When BaNi2Si (P63/mmc) is calculated with r²SCAN+rVV10, the volume is 19.5 Å³/atom. When Nb2WSiGe (No. 26) is calculated with DFT (r2SCAN), the bulk modulus is 214 GPa. When the (11-20) surface of BaTaRhO6 (P312) (7.9 Å film) is calculated with DFT (LDA) (remark: doubtful: it includes the strain energy of another functional's geometry), the surface energy is 0.90 J/m2. We ran HSE12s+SOC on a (001) slab of In-Sn-Bi compound In3SnBi (No. 12) (10.6 Å film) and found that its work function is 4.00 eV. We ran HSEsol on a neutral O interstitial in CaZn4Ge3 (P4/mmm) (32-atom cell) (remark: doubtful) and found that its density of states within about 0.4 eV of the Fermi level is 0.165 states/eV per atom. We ran PET-MAD-S 1.6 (machine-learned potential) on a (100) slab of Hf5C4N (No. 12) (4.7 Å film) and found that its surface energy is 4.31 J/m2. When a S atom occupying a Se lattice site (S_{Se}) in scandium bismuth selenide Sc3Bi2Se (No. 12) (1 in 6) is calculated with HISS, the density of states within about 0.4 eV of the Fermi level is 0.323 states/eV per atom. We ran r²SCAN+SOC on the Pt-Pd-Al compound Pt2Pd5Al (No. 55) and found that its density of states within about 0.4 eV of the Fermi level is 0.957 states/eV per atom. When a Co atom occupying a Li lattice site (Co_{Li}) in lithium scandium hafnium oxide LiScHf2O6 (No. 146) (1 in 4) is calculated with DFT (PBEsol), the net spin moment of the cell is 2 μB and the largest spin moment on one atom is 1.943 μB. When an Au atom occupying a Pd lattice site (Au_{Pd}) in V-Pd-Ni compound VPdNi4 (No. 216) (1 in 4) is calculated with DFT (r2SCAN), the density of states within about 0.4 eV of the Fermi level is 0.948 states/eV per atom. We ran HSEsol+SOC on a (110) slab of strontium calcium germanide SrCa3Ge2 (No. 26) (8.5 Å film) and found that its ionization energy is 2.58 eV. We ran TM on a (100) slab of barium palladium copper antimonide BaPdCuSb2 (No. 129) (4.7 Å film) and found that its work function is 3.46 eV. We ran DFT (r2SCAN) on a (010) slab of CuPS (No. 62) (5.3 Å film) and found that its ionization energy is 5.05 eV. When a nanosheet of NbWS2Te2 (No. 8) (1 layer) is calculated with rVV10 (remark: doubtful), the work function is 5.05 eV. We ran DFT (r2SCAN) on a (010) slab of yttrium tantalum nitride YTaN2 (No. 62) (8.0 Å film) and found that its surface energy is 2.10 J/m2. We ran PET-MAD-S 1.6 (machine-learned potential) on the neutral Mg self-interstitial (Mg_{i}) in Ca-Mg-Y compound CaMg6Y2 (No. 162) (54-atom cell, from the pure elements) and found that its defect formation energy is 0.28 eV. We ran DFT (r2SCAN) on a (100) slab of cobalt aluminum silicide Co3AlSi5 (No. 15) (11.4 Å film) and found that its work function is 4.96 eV. When a (110) slab of barium zirconium tungsten nitride BaZrWN4 (No. 11) (8.0 Å film) is calculated with DFT (r2SCAN) (remark: doubtful: the cells may differ in a second way, such as a distortion that only some of them made, so their differences needn't come from the stated change), the surface energy is 0.92 J/m2. We ran DFT (PBEsol) on As substituting for P in BaMnFeP2 (I-4m2) (1 in 10) and found that its substitution energy is 0.77 eV. When the Pd-Pt-Cu-Al compound PdPtCuAl (No. 69) is calculated with HSEsol, the density of states within about 0.4 eV of the Fermi level is 0.190 states/eV per atom, the shear modulus (Hill average) is 73.92 GPa, the Young's modulus (Hill average) is 197.7 GPa, the highest zone-centre vibration of the computed cell is 348.2 cm⁻¹, the energy of mixing from Pt2CuAl and Pd2CuAl in the Pmmm structure is -13.44 meV/atom and the Poisson's ratio (Hill average) is 0.337. When the yttrium scandium aluminum nitride Y3Sc2AlN6 (No. 8) is calculated with DFT (LDA) (remark: doubtful: it includes the strain energy of another functional's geometry), the energy of formation is -1.94 eV/atom. We ran hybrid DFT (HSE06) on a (110) slab of Rh-Ni-In compound Rh4NiIn5 (No. 123) (4.4 Å film) (remark: doubtful: it includes the strain energy of another functional's geometry) and found that its surface energy is 1.33 J/m2. We ran DFT (r2SCAN) on a Hf atom occupying an Y lattice site (Hf_{Y}) in cubic Laves phase YCo2 (1 in 8) and found that its substitution energy is -0.28 eV. When the (0001) surface of Sc4IrNi2 (R-3m) (14.4 Å film) is calculated with hybrid DFT (HSE06), the density of states within about 0.2 eV of the Fermi level is 0.376 states/eV per atom. When a (110) slab of Ir-Pd-Cu-Ga compound IrPdCuGa (No. 216) (6.3 Å film) is calculated with BEEF-vdW, the density of states within about 0.2 eV of the Fermi level is 0.787 states/eV per atom. When the Ca-Ga-Al compound Ca6GaAl (No. 139) is calculated with DFT (PBEsol), the energy of formation is -0.17 eV/atom. When the cobalt molybdenum arsenide CoMoAs2 (No. 194) is calculated with OFR2, the density of states within about 0.2 eV of the Fermi level is 0.518 states/eV per atom. We ran DFT (r2SCAN) on a neutral vacant Sc site (Va_{Sc}) (14-fold site) in Mg-Sc compound Mg5Sc3 (No. 65) (32-atom cell, Mg-rich) and found that its defect formation energy is 1.23 eV. We ran hybrid DFT (HSE06) on Ge substituting for Sn (site 2 of 2) in NbPd12Sn3 (P4/mmm) (1 in 6) and found that its density of states within about 0.4 eV of the Fermi level is 0.258 states/eV per atom. When a Pt atom occupying a Ru lattice site (Pt_{Ru}) in Nb-Ru-Co-Ag compound NbRuCoAg (No. 47) (25% Pt) is calculated with WC (remark: doubtful: the average over energy may be far from the value at the Fermi level itself, and can even change the other way), the spin polarisation near the Fermi level is -17.75 %. When the (010) surface of NbPtSi (Pnma) (5.7 Å film) is calculated with BEEF-vdW, the calculated band gap is 0.00 eV. When a (100) slab of Co-Cu-Al compound CoCu4Al5 (No. 12) (15.0 Å film) is calculated with hybrid DFT (HSE06), the work function is 4.09 eV.